Calculations on the H-transfer step from adsorbed AlH2F to the Ru(0001) surface, AlH2F* → AlHF* + H* with rev-vdW-DF2 (remark: this method puts whole depositions too far uphill) yield a reaction energy E_rxn, non-interacting separate adsorbates of -0.05 eV. Calculations on InMe3 adsorbed on Si(110), with one H on each top Si atom (coverage 0.80 per nm², intact) with r2SCAN+rVV10 yield a deformation energy of the surface of 0.01 eV, a distortion energy of the adsorbate, E_dist,ads of 0.02 eV, an adsorbate-surface interaction energy E_int at the adsorbed geometry of -0.49 eV and an E_ads,nl (nonlocal dispersion part of the adsorption energy) of -0.27 eV. Calculations on boron in-diffusion at Cu(111) (2.0 B atoms/nm², from its most stable site on the surface to that up to 2.15 Å deep) with BEEF-vdW + harmonic transition-state theory on rescaled rev-vdW-DF2 geometries and vibrations (remark: not checked against measurements) yield a lg(k/s⁻¹) at 200 °C of 10.6, a lg(k/s⁻¹) at 300 °C of 11.0 and a lg(k/s⁻¹) at 400 °C of 11.3. With PBE0-D3(BJ)//ωB97X-D3(BJ), we obtain for the dissociation of GaF3 into GaF2 and F in the gas phase (remark: not checked against measurements) a bond strength (BDE, 0 K) of 4.95 eV. With ωB97X-D3(BJ), we obtain for gaseous SnH3(OiPr) (name: trihydrido(isopropoxo)tin) a zero-point energy E_ZP of 3.243 eV. Calculations on the gas-phase dissociation Mo(O)Me⁻ → MoMe⁻ + O with ωB97M-V//ωB97X-D3(BJ) (remark: not checked against measurements; a ground state's spin is unsure) yield a dissociation energy at 0 K of 6.48 eV. With HSE06, we obtain for interstitial O in amorphous InGaZnO4 (at a site where it rests at charge 0 as a peroxide ion, with O bonded to Zn at 2.05 Å, Ga at 2.07 Å, and O bonded to Ga at 1.95 Å, Zn at 2.10 Å, In at 2.28 Å, Fermi level at the conduction band minimum, against ½O2) (remark: a learned potential made the glass; not checked against measurements, and a related check on crystals missed; a single hole may be bound too weakly; one site in one model) a formation energy in charge state -1 of 0.03 eV. Calculations on the RhCl(CO)···CH3CH2I precursor complex on the gas-phase oxidative-addition pathway to Rh(C2H5)ClI(CO) (triplet) with r2SCAN-D4//ωB97X-D3(BJ) (remark: not checked against measurements) yield a ΔH(298 K) relative to separated reactants of -79.3 kJ mol⁻¹.